Simulation summary

| Compound | Case | Theory | Remark | Result |
|---|---|---|---|---|
| Si at the Mo/TaN coincidence phase boundary, (110) plane of Mo against the Ta-terminated (0001) plane of WC-type TaN | most stable site, solute coverage 1 atom per 1.05 nm², 15:14 coincidence cell, 0.4° rotation, TaN strained 1.4% and -0.7% | DFT (r2SCAN) | an idealized interface, with no sites tried inside the TaN | shortest Si-Mo distance from the solute 2.64 Å; shortest Si-Ta distance from the solute 2.75 Å; Bader charge on the Si solute atom -0.66 e; V$_{Voronoi}$ of the Si solute 16.0 Å^3 |
| Si at the Σ13 (510)[001] symmetric tilt grain boundary in bcc Mo | most stable site, one solute atom per 0.76 nm² | DFT (r2SCAN) | - | shortest Si-Mo distance from the solute 2.47 Å; Bader charge on the Si solute atom -0.72 e; V$_{Voronoi}$ of the Si solute 12.6 Å^3 |